film of hexagonal LaGa2(10-12) on SiC(100) [F-43m] by r²SCAN+rVV10 with HSE06 band edges (remark: this method failed a lab check: a barrier's change between two metals on one substrate) => electron Schottky barrier 1.26 eV, hole Schottky barrier 0.97 eV
amorphous La0.9Sr0.1O1.45 on Si by r²SCAN with hybrid band edges (remark: a learned potential made the glass; this method failed its lab check) => conduction band offset (La0.9Sr0.1O1.45 relative to Si) 1.499 eV
film of C15 NdPt2(111) on trigonal La2O2S(0001) by r²SCAN+rVV10 with HSE06 band edges (remark: this method failed a lab check: a barrier's change between two metals on one substrate; 4f levels left out) => electron Schottky barrier 0.91 eV, hole Schottky barrier 3.17 eV
a-Ti0.8La0.2O1.9/GaN interface by r²SCAN with hybrid band edges (remark: a learned potential made the glass; this method failed a lab check: barrier for electrons) => conduction band offset (Ti0.8La0.2O1.9 relative to GaN) 0.793 eV
monolayer Bi2Te3 on Cu(100) by r²SCAN+rVV10 with HSE06 band edges (remark: this method failed a lab check: a barrier's change between two contacts, against spectra) => electron Schottky barrier -0.934 eV, hole Schottky barrier 1.372 eV
film of orthorhombic Mo2C(010) on orthorhombic ScAlN2(010) [wurtzite (10-10)] by r²SCAN+rVV10 with HSE06 band edges (remark: this method failed a lab check: a barrier's change between two metals on one substrate) => electron Schottky barrier 2.01 eV, hole Schottky barrier 2.20 eV
film of β-W(111) on rhombohedral Sb2TeSe2(0001) by r²SCAN+rVV10 with HSE06 band edges (remark: this method failed a lab check: a barrier's change between two metals on one substrate) => electron Schottky barrier 0.08 eV, hole Schottky barrier 0.25 eV
W(111)/1L Bi2Se3 junction by r²SCAN+rVV10 with HSE06 band edges (remark: the sheet didn't stay whole; this method failed a lab check: a barrier's change between two contacts, against spectra) => electron Schottky barrier -0.596 eV
a-Ge2Nb2O9/1L WSe2 interface by r²SCAN with hybrid band edges (remark: a learned potential made the glass; this method failed its lab check) => conduction band offset (Ge2Nb2O9 relative to WSe2) -0.094 eV
film of L12 CuAu3(111) on rhombohedral Ge4As2Te7(0001) by r²SCAN+rVV10 with HSE06 band edges (remark: this method failed a lab check: a barrier's change between two metals on one substrate) => electron Schottky barrier 0.07 eV
monolayer PbI2 on Bi(01-12) by r²SCAN+rVV10 with HSE06 band edges (remark: this method failed a lab check: a barrier's change between two contacts, against spectra) => electron Schottky barrier -0.194 eV
ZrGa/InGaAs2(001) stack by r²SCAN with HSE06 band edges (remark: this method failed its lab check) => electron Schottky barrier 0.12 eV
Zr3Au/InGaAs2(001) stack by r²SCAN with HSE06 band edges (remark: this method failed its lab check) => electron Schottky barrier -0.24 eV, hole Schottky barrier 0.76 eV
film of fcc Au(100) on tetragonal Pb2ZrTiO6(110) [perovskite (100)] by r²SCAN+rVV10 with HSE06 band edges (remark: this method failed a lab check: a barrier's change between two metals on one substrate) => electron Schottky barrier 1.03 eV, hole Schottky barrier 2.08 eV
a-Ti0.7Si0.3O2/4H-SiC interface by r²SCAN with hybrid band edges (remark: a learned potential made the glass; this method failed a lab check: barrier for electrons) => conduction band offset (Ti0.7Si0.3O2 relative to 4H-SiC) 0.347 eV
film of cubic ScAl3(100) on orthorhombic BiInO3(110) by r²SCAN+rVV10 with HSE06 band edges (remark: this method failed a lab check: a barrier's change between two metals on one substrate) => electron Schottky barrier 0.96 eV
Os/InAlAs2(001) stack by r²SCAN with HSE06 band edges (remark: this method failed a lab check: a barrier's change between two contacts on one III–V crystal; this method failed a lab check: a barrier's change between two nitrides or other such compounds on Si or Ge) => electron Schottky barrier 0.61 eV, hole Schottky barrier 0.75 eV
Mo(111)/1L BiOCl junction by r²SCAN+rVV10 with HSE06 band edges (remark: this method failed a lab check: a barrier's change between two contacts, against spectra) => electron Schottky barrier -0.70 eV
film of rutile IrO2(110) on orthorhombic ZnSb(001) by r²SCAN+rVV10 with HSE06 band edges (remark: this method failed a lab check: a barrier's change between two metals on one substrate) => electron Schottky barrier 0.70 eV, hole Schottky barrier -0.12 eV
C2/m TaAs2(10-1) on Fm-3m PbSe(100) by r²SCAN+rVV10 with HSE06 band edges (remark: this method failed a lab check: a barrier's change between two metals on one substrate) => electron Schottky barrier 0.25 eV, hole Schottky barrier -0.10 eV
Ho/InAlAs2(001) stack by r²SCAN with HSE06 band edges (remark: this method failed a lab check: a barrier's change between two contacts on one III–V crystal; this method failed a lab check: a barrier's change between two nitrides or other such compounds on Si or Ge; 4f levels left out) => electron Schottky barrier 0.28 eV, hole Schottky barrier 1.08 eV
film of orthorhombic Mo2C(010) on cubic InP(110) by r²SCAN+rVV10 with HSE06 band edges (remark: this method failed a lab check: a barrier's change between two metals on one substrate) => electron Schottky barrier 0.25 eV, hole Schottky barrier 1.13 eV
film of trigonal TiSe2(0001) on β-PbF2(111) by r²SCAN+rVV10 with HSE06 band edges (remark: this method failed a lab check: a barrier's change between two metals on one substrate) => electron Schottky barrier 3.47 eV
a-Sc0.7Ta0.3O1.8/Si interface by r²SCAN with hybrid band edges (remark: a learned potential made the glass; this method failed its lab check) => conduction band offset (Sc0.7Ta0.3O1.8 relative to Si) 1.143 eV
film of bcc W(110) on tetragonal Pb2ZrTiO6(110) [perovskite (100)] by r²SCAN+rVV10 with HSE06 band edges (remark: this method failed a lab check: a barrier's change between two metals on one substrate) => electron Schottky barrier 0.10 eV
LaSe/4H-SiC(0001) stack by r²SCAN with HSE06 band edges (remark: this method failed its lab check) => electron Schottky barrier 1.36 eV, hole Schottky barrier 1.78 eV